First-principles data

Eu3Ir2H12 (space group P-3m1); r²SCAN; distance to the next valence band of its spin 0.01 eV
La3MgAlS7 (space group P63); r²SCAN; distance to the next valence band 0.00 eV
SrCaCu4Ge2 (space group P-6m2); r²SCAN; field gradient Vzz (Sr) -5.08 ×10²¹ V/m²; field gradient's asymmetry (Sr) 0.00; quadrupole coupling size (Sr) 37.5 MHz; highest NQR line (Sr) 6.25 MHz; field gradient Vzz (Ca) -1.90 ×10²¹ V/m²; field gradient's asymmetry (Ca) 0.00
Li4Co3Sn3Sb2O16 (space group Cm), 121Sb Mössbauer effect; r²SCAN; mean isomer shift against InSb 7.10 mm/s